{"compound": "Pt5Co", "space_group": "Cmmm, no. 65", "method": "DFT-PBEsol", "net magnetization [Bohr magnetons per atom]": 0.56}
{"compound": "Ni2Fe2Zr7Hf5", "space_group": "C2, no. 5", "method": "DFT (r2SCAN)", "net magnetization [Bohr magnetons per atom]": 0.12}
{"compound": "Cd4FeOSe4", "space_group": "I-4", "method": "SCAN+rVV10", "net magnetization [Bohr magnetons per atom]": 0.40}
{"compound": "Al5CuCo", "space_group": "R3m, no. 160", "system": "(11-20) face, 4.2 Å thin film", "method": "optPBE-vdW", "remark": "doubtful", "net magnetization [Bohr magnetons per atom]": 0.15}